Si-N bond scission by aqueous NH3 in Si(NH2)3-N(SiH3)2 (a model cluster for Si3N4), 1 M etchant, 3 more waters treated explicitly, associative channel, distinct from the lowest-lying path found; ωB97M-V/C-PCM//B3LYP-D4 (remark: this method missed its lab check; ωB97M-V's Si-N barriers are far below those from measured etch rates); Gibbs free energy of activation ΔG‡ at 25 °C for the greatest climb from the reactants or any previously reached minimum 137.7 kJ/mol
tin-oxo resist model compound Sn(CH3)(OH)2-OSn(OH)2CH3 undergoing Sn–O cleavage by HBr in aqueous medium, 3 additional explicit water molecules, 1 M preassociated etchant, incoming ligand binds to the metal first; ωB97M-V/C-PCM//B3LYP-D4 (remark: this method missed its lab check; rough, as its top isn't a saddle; the metal has fewer neighbors than in many solids, so may react far more easily than its film; the metal may hold too few waters; ωB97M-V's barriers on metals are below measured ones; forms with a further bridge, which can be much lower, were left out); Gibbs free energy of activation ΔG‡ at 25 °C for the greatest climb from the reactants or any previously reached minimum 54.4 kJ/mol; lg(k/s⁻¹) per bond from Eyring theory at 25 °C and c(preassociated etchant) = 1 mol/L 3.3
cleavage of the Si–H bond in SiH(SiH3)2-H (Si cluster model) by aqueous OH⁻, 1 further explicit water, etchant at 1 mol/L, associative path; ωB97M-V/C-PCM//B3LYP-D4 (remark: this method missed its lab check; with so few waters the separated reactants lie too high, so the etchant seems too reactive); Gibbs free energy of activation ΔG‡ at 25 °C for the greatest climb from the reactants or any previously reached minimum 38.5 kJ/mol; log10 of the Eyring rate constant per bond (s⁻¹) at 25 °C and 1 M etchant 6.0
reaction in which H2O2 in water oxidizes the silicon–germanium bond of the SiGe model cluster SiH3-GeH3, 3 extra explicit H2O, [etchant] = 1 M, multistep oxidation pathway; ωB97M-V/SMD//B3LYP-D4 (remark: this method missed its lab check; ωB97M-V's barriers for Ge and SiGe are far above those from measured etch rates); Gibbs free energy of activation ΔG‡ at 25 °C for the greatest climb from the reactants or any previously reached minimum 137.0 kJ/mol; log10 of the Eyring rate constant per bond (s⁻¹) at 25 °C and 1 M etchant -11.2; per-bond log_10(k_TST/L mol⁻¹ s⁻¹) at 25 °C in the dilute limit -11.2
the aqueous cleavage of the Si-C bond of Si(OH)3-CH2NH2 (a cluster model of a low-k film, as made or after a plasma) by HF, 3 further explicit waters, etchant at 1 mol/L, associative path; LC-ωPBE-D3(BJ)/SMD//B3LYP-D4 (remark: this method missed its lab check); Gibbs free energy of activation ΔG‡ at 25 °C for the greatest climb from the reactants or any previously reached minimum 125.6 kJ/mol; log10 of the Eyring rate constant per bond (s⁻¹) at 25 °C and 1 M etchant -9.2
aqueous Si-O scission with HF2⁻ as the etching species (Si(OH)3-OSi(OH)F2 cluster for SiO2), plus 3 explicit H2O, etchant conc. 1 M, proceeding associatively; LC-ωPBE-D3(BJ)/SMD//B3LYP-D4 (remark: this method missed its lab check); Gibbs free energy of activation ΔG‡ at 25 °C for the greatest climb from the reactants or any previously reached minimum 39.5 kJ/mol; log10 of the Eyring rate constant per bond (s⁻¹) at 25 °C and 1 M etchant 5.9
aqueous-phase hydrolysis of the Zr-O linkage by water in the Zr(OH)2F-OZr(OH)3 cluster representing ZrO2, hydrolytic cleavage in neat water with 3 additional explicit waters; LC-ωPBE-D3(BJ)/SMD//B3LYP-D4 (remark: this method missed its lab check; the metal has fewer neighbors than in many solids, so may react far more easily than its film; the metal may hold too few waters; ωB97M-V's barriers on metals are below measured ones; forms with a further bridge, which can be much lower, were left out); Gibbs free energy of activation ΔG‡ at 25 °C for the greatest climb from the reactants or any previously reached minimum 54.6 kJ/mol; log10 of the reaction rate per bond in 1/s from the Eyring equation for pure water at 25 °C 3.2
reaction in which H2O2 in water oxidizes the gallium–phosphorus bond of the GaP model cluster Ga(OH)2(H2O)-PH2, 3 extra explicit H2O, [etchant] = 1 M, multistep oxidation pathway; DLPNO-CCSD(T)/CBS//B3LYP-D4 plus ωB97M-V/SMD solvation (remark: this method missed its lab check; the metal has fewer neighbors than in many solids, so may react far more easily than its film; the metal may hold too few waters; ωB97M-V's barriers on metals are below measured ones); Gibbs free energy of activation ΔG‡ at 25 °C for the greatest climb from the reactants or any previously reached minimum 98.2 kJ/mol; log10 of the Eyring rate constant per bond (s⁻¹) at 25 °C and 1 M etchant -4.4
aqueous Ga-P scission with OH⁻ as the etching species (Ga(OH)2(H2O)-PH2 cluster for GaP), 6 more waters included explicitly, 1 mol dm⁻³ etchant, proceeds by hydrolysis; LC-ωPBE-D3(BJ)/SMD//B3LYP-D4 (remark: this method missed its lab check; the metal has fewer neighbors than in many solids, so may react far more easily than its film; the metal may hold too few waters; ωB97M-V's barriers on metals are below measured ones); Gibbs free energy of activation ΔG‡ at 25 °C for the greatest climb from the reactants or any previously reached minimum 84.7 kJ/mol; log10 of the Eyring rate constant per bond (s⁻¹) at 25 °C and 1 M etchant -2.0
F⁻-induced Si–O scission of Si(NH2)(OH)2-OSiH3 (SiON cluster model) in water, plus 3 explicit H2O, etchant conc. 1 M, proceeding associatively; LC-ωPBE-D3(BJ)/SMD//B3LYP-D4 (remark: this method missed its lab check); Gibbs free energy of activation ΔG‡ at 25 °C for the greatest climb from the reactants or any previously reached minimum 70.6 kJ/mol; log10 of the Eyring rate constant per bond (s⁻¹) at 25 °C and 1 M etchant 0.4
aqueous H2O2/H3O⁺ oxidation of the In-As bond in the InAs model cluster In(OH)2(H2O)-AsH2, 3 further explicit waters, etchant at 1 mol/L, its parts already together, an alternative to the lowest path found, multistep oxidation; LC-ωPBE-D3(BJ)/SMD//B3LYP-D4 (remark: this method missed its lab check; the vibrations don't confirm a saddle; the metal has fewer neighbors than in many solids, so may react far more easily than its film; the metal may hold too few waters; ωB97M-V's barriers on metals are below measured ones); Gibbs free energy of activation ΔG‡ at 25 °C for the greatest climb from the reactants or any previously reached minimum 142.0 kJ/mol
aqueous In-O scission with H2O2 as the etching species (no O-O cleavage, In(OH)F(H2O)-OIn(OH)2(H2O) cluster for In2O3), 3 additional explicit waters, etchant concentration 1 mol L⁻¹, via initial coordination of the entering ligand to the metal, not the lowest route located; r2SCAN-D4/SMD//B3LYP-D4 (remark: this method missed its lab check; the metal has fewer neighbors than in many solids, so may react far more easily than its film; the metal may hold too few waters; ωB97M-V's barriers on metals are below measured ones; forms with a further bridge, which can be much lower, were left out); Gibbs free energy of activation ΔG‡ at 25 °C for the greatest climb from the reactants or any previously reached minimum 51.6 kJ/mol
aqueous cleavage of the Si-N bond of SiH3-NHSiH3 (a cluster model of hydrogen-rich nitride or polysilazane) by F⁻, plus 3 explicit H2O, etchant conc. 1 M, proceeding associatively; LC-ωPBE-D3(BJ)/SMD//B3LYP-D4 (remark: this method missed its lab check; rough, as its top isn't a saddle; ωB97M-V's Si-N barriers are far below those from measured etch rates); Gibbs free energy of activation ΔG‡ at 25 °C for the greatest climb from the reactants or any previously reached minimum 81.5 kJ/mol; log10 of the Eyring rate constant per bond (s⁻¹) at 25 °C and 1 M etchant -1.5
aqueous cleavage of the Si-As bond of SiH2(OH)-AsH2 (a cluster model of arsenic-doped silicon) by HF2⁻, plus 3 explicit H2O, etchant conc. 1 M, proceeding associatively; DLPNO-CCSD(T)/CBS//B3LYP-D4 plus ωB97M-V/SMD solvation (remark: this method missed its lab check); Gibbs free energy of activation ΔG‡ at 25 °C for the greatest climb from the reactants or any previously reached minimum 49.9 kJ/mol; log10 of the Eyring rate constant per bond (s⁻¹) at 25 °C and 1 M etchant 4.1
Si-O hydrolysis step in acidic wet etching of SiO2 (modeled by the SiF3-OSi(OH)F2 cluster) with aqueous H3O⁺, 1 M etchant, 3 more waters treated explicitly, associative channel, distinct from the lowest-lying path found; LC-ωPBE-D3(BJ)/SMD//B3LYP-D4 (remark: this method missed its lab check; probably too high, as the hydronium must stay beside the bond); Gibbs free energy of activation ΔG‡ at 25 °C for the greatest climb from the reactants or any previously reached minimum 73.1 kJ/mol
the aqueous cleavage of the Si-O bond of Si(OH)3-OHf(OH)3 (a cluster model of a silicate of Hf) by water, 3 further explicit waters, in pure water, associative path; r2SCAN-D4/SMD//B3LYP-D4 (remark: this method missed its lab check; the metal has fewer neighbors than in many solids, so may react far more easily than its film; the metal may hold too few waters; forms with a further bridge, which can be much lower, were left out); Gibbs free energy of activation ΔG‡ at 25 °C for the greatest climb from the reactants or any previously reached minimum 70.4 kJ/mol; log10 of the reaction rate per bond in 1/s from the Eyring equation for pure water at 25 °C 0.5
Si-N bond scission by aqueous H3PO4 in SiH(OH)2-NHSiH3 (a model cluster for Si3N4), plus 3 explicit H2O, etchant conc. 1 M, proceeding associatively; r2SCAN-D4/SMD//B3LYP-D4 (remark: this method missed its lab check; ωB97M-V's Si-N barriers are far below those from measured etch rates); Gibbs free energy of activation ΔG‡ at 25 °C for the greatest climb from the reactants or any previously reached minimum 30.4 kJ/mol; log10 of the Eyring rate constant per bond (s⁻¹) at 25 °C and 1 M etchant 7.5
water-induced splitting of the Si–N linkage of Si(OH)3-NHSi(OH)3 (a molecular model of silicon nitride) in aqueous media, extra explicit H2O: 3, medium: pure water, mechanism: associative; ωB97M-V/C-PCM//B3LYP-D4 (remark: this method missed its lab check; ωB97M-V's Si-N barriers are far below those from measured etch rates); Gibbs free energy of activation ΔG‡ at 25 °C for the greatest climb from the reactants or any previously reached minimum 82.6 kJ/mol; log10 of the reaction rate per bond in 1/s from the Eyring equation for pure water at 25 °C -1.7
the aqueous cleavage of the Al-N bond of [Al(OH)3-NH2]⁻ (a cluster model of AlN in an alkali) by HF with H3O⁺, 3 further explicit waters, etchant at 1 mol/L, its parts already together, a path on which the metal first binds the new group; ωB97M-V/SMD//B3LYP-D4 (remark: this method missed its lab check; the metal has fewer neighbors than in many solids, so may react far more easily than its film; the metal may hold too few waters; ωB97M-V's barriers on metals are below measured ones); Gibbs free energy of activation ΔG‡ at 25 °C for the greatest climb from the reactants or any previously reached minimum 28.0 kJ/mol; lg(k/s⁻¹) per bond from Eyring theory at 25 °C and c(preassociated etchant) = 1 mol/L 7.9
tin-oxo resist model compound Sn(OH)3-OSn(OH)2CH3 undergoing Sn–O cleavage by HF in aqueous medium, with 3 extra explicit water molecules and 1 M etchant, route where the new group first attaches to the metal; ωB97M-V/SMD//B3LYP-D4 (remark: this method missed its lab check; rough, as its top isn't a saddle; the metal has fewer neighbors than in many solids, so may react far more easily than its film; the metal may hold too few waters; ωB97M-V's barriers on metals are below measured ones; forms with a further bridge, which can be much lower, were left out); Gibbs free energy of activation ΔG‡ at 25 °C for the greatest climb from the reactants or any previously reached minimum 38.1 kJ/mol; log10 of the Eyring rate constant per bond (s⁻¹) at 25 °C and 1 M etchant 6.1
aqueous cleavage of the Hf-O bond of Hf(OH)3-OTi(OH)3 (a cluster model of doped or mixed HfO2) by HCl, 3 additional explicit water molecules, 1 M preassociated etchant, incoming ligand binds to the metal first; ωB97M-V/SMD//B3LYP-D4 (remark: this method missed its lab check; the metal has fewer neighbors than in many solids, so may react far more easily than its film; the metal may hold too few waters; ωB97M-V's barriers on metals are below measured ones; forms with a further bridge, which can be much lower, were left out); Gibbs free energy of activation ΔG‡ at 25 °C for the greatest climb from the reactants or any previously reached minimum 80.0 kJ/mol; lg(k/s⁻¹) per bond from Eyring theory at 25 °C and c(preassociated etchant) = 1 mol/L -1.2
aqueous-phase silicon–carbon bond oxidation of SiF3-CH3 (a model cluster for a low-dielectric-constant organosilicate) with H2O2 as the oxidant, 3 extra explicit H2O, [etchant] = 1 M, multistep oxidation pathway; r2SCAN-D4/SMD//B3LYP-D4 (remark: this method missed its lab check); Gibbs free energy of activation ΔG‡ at 25 °C for the greatest climb from the reactants or any previously reached minimum 79.5 kJ/mol; log10 of the Eyring rate constant per bond (s⁻¹) at 25 °C and 1 M etchant -1.1
the aqueous cleavage of the Si-C bond of Si(OH)3-CH2SiH3 (a cluster model of SiC or SiCO) by OH⁻, no further explicit waters, etchant at 1 mol/L, associative path; ωB97M-V/SMD//B3LYP-D4 (remark: this method missed its lab check; with so few waters the separated reactants lie too high, so the etchant seems too reactive); Gibbs free energy of activation ΔG‡ at 25 °C for the greatest climb from the reactants or any previously reached minimum 82.8 kJ/mol; log10 of the Eyring rate constant per bond (s⁻¹) at 25 °C and 1 M etchant -1.7; per-bond log_10(k_TST/L mol⁻¹ s⁻¹) at 25 °C in the dilute limit 6.4
Si-N bond scission by aqueous HF in Si(NHSiH3)3-NH2 (a model cluster for Si3N4), plus 3 explicit H2O, etchant conc. 1 M, proceeding associatively; LC-ωPBE-D3(BJ)/SMD//B3LYP-D4 (remark: this method missed its lab check; ωB97M-V's Si-N barriers are far below those from measured etch rates); Gibbs free energy of activation ΔG‡ at 25 °C for the greatest climb from the reactants or any previously reached minimum 25.9 kJ/mol; log10 of the Eyring rate constant per bond (s⁻¹) at 25 °C and 1 M etchant 8.2